According to r2SCAN + Kubo-Greenwood on PBEsol geometries, randomly distributed Zn_Al substitutional defects in ScAl3 (Pm-3m) (16% of Al sites, equivalent to 12.0 per 100 total lattice sites, no thermal vibrations, isotropic average) has an electrical resistivity in the T → 0 limit of 12.4 μΩ-cm and a residual electrical resistivity normalized by defect concentration of 1.0 μΩ cm per % of sites.